Simulation summary

Crystal  System  Method  Remark  Binding energy Eb of the chlorine 2p3/2 level with respect to the vacuum level of the surface without adsorbates (calibrated to one measured line) [eV]
hydroxylated (111) surface of bixbyite-type In2O3 with a bridging OH coverage of 3.4 nm⁻²  Cl atom (in ClMoO2; bonded to Mo) of the adsorbed product of the step O-H* + MoO2Cl2 → O-MoO2Cl* + HCl, coverage 0.56 × 10¹⁴ cm⁻²  HSE06 ΔSCF on r²SCAN+rVV10 geometries  its lab check passed, but had no case like this; the product may have lower forms  204.83